| Crystal | Symmetry | Functional | Result |
|---|---|---|---|
| Sc3Mg2Zn2 | C2/m | r2SCAN | quadrupole coupling size (Zn) 5.84 MHz; highest NQR line (Zn) 1.73 MHz |
| AcNiH4 (actinium nickel hydride) | P21/m | HSE06 | sizes of the largest moments within atomic spheres (Ni) 0.68 μB |
| Y-Cu-In compound YCuIn | Pmma | r2SCAN | mean Bader charge (Y) 1.60 e; mean Bader charge (Cu) -1.04 e; mean Bader charge (In) -0.56 e |
| Zr-Cu-Ga compound Zr2Cu3Ga4 | Cmce | r2SCAN | states at the Fermi level 0.32 per eV per atom |
| TlZnCrF6 (thallium zinc chromium fluoride) | P312 | r²SCAN+U | energy above hull 20 meV/atom; density 4.94 g/cm³; formation energy with spin-orbit coupling -2.643 eV/atom |
| Ru-Rh compound RuRh8 | I4/mmm | r2SCAN | volume 14 Å³ per atom |
| C8H22I4N2Pb | P21/c | r²SCAN+rVV10 | mean Bader basin volume (N) 13.2 Å³; mean Bader basin volume (H) 6.2 Å³; mean Bader basin volume (Pb) 26.4 Å³; mean Bader basin volume (C) 8.4 Å³; mean Bader basin volume (I) 53.1 Å³ |
| Zr-Ti-Cu compound Zr4TiCu | P4/mmm | r2SCAN | shear modulus 34.0 GPa; Young's modulus 91.4 GPa; Poisson ratio 0.34; density 6.43 g/cm³; hydrostatic bulk modulus 97.2 GPa; universal anisotropy index 2.4 |
| MnP-type iron monoarsenide | Pnma | r2SCAN | plasma frequency 1.01 eV; rms Fermi velocity 2.63 ×10⁵ m/s; resistivity times mean free path 139 ×10⁻¹⁶ Ω m²; lowest plasma frequency 0.82 eV; highest plasma frequency 1.24 eV; resistivity times mean free path along best axis 95.6 ×10⁻¹⁶ Ω m² |
| MgCu2Au6 | C2/m | r2SCAN | interband ε2 (3 eV) 8.3; interband ε2 (5 eV) 5.0 |
| YNi2Sb (yttrium nickel antimonide) | P63/mmc | r2SCAN | electrons per atom (filled shells, Y 4d) 2.3; band centre from the Fermi level (filled shells, Y 4d) -2.56 eV; electrons per atom (filled shells, Ni 3d) 8.9; band centre from the Fermi level (filled shells, Ni 3d) -1.87 eV; electrons per atom (filled shells, Sb 5s) 1.5; band centre from the Fermi level (filled shells, Sb 5s) -10.64 eV |
| Na2ErYTe4 (sodium erbium yttrium telluride) | P2/m | r²SCAN+rVV10 | mean electron effective mass 0.48 electron masses |